First-principles data

Within HSE06 on r2SCAN geometries, an O atom (bonded to 2 In, 1 Ga and 1 Zn; 3.64 Å from the defect) at interstitial H (charge -1; as a hydroxyl; nearest metals Zn at 2.4 Å, In at 2.6 Å, In at 2.6 Å, In at 2.9 Å and Zn at 3.2 Å) in amorphous InGaZnO4 of low density (4.75 g/cm³) (remark: such values missed their lab check; a learned potential made the glass; it may ionize in a larger cell; metals trap two of the electrons, and in HSE06 such forms are almost never as stable as charge +1) is found to have a quadrupole coupling C_Q of ¹⁷O of 3.26 MHz.